HSE run on interstitial O in a heterostructure of monoclinic HfO2(010) between TiN(001) electrodes carrying 7.5 extra O per square nanometre, within the electrode, d = 2.4 Å from interface 1, 9.4×10¹³ cm^-2 (remark: one site in one model; the defect moves or rebonds away from this site) finished: Bader charge of the O atom = -1.44 e
LAK run on O_N defect in a TiN(111)/orthorhombic Hf0.5Zr0.5O2/TiN(111) capacitor, electrode site coordinated to 6 Ti, 3.5 Å in from interface 1, density per area 6.3×10¹³ cm⁻² (remark: one site in one model) finished: Bader charge of the O atom = -1.47 e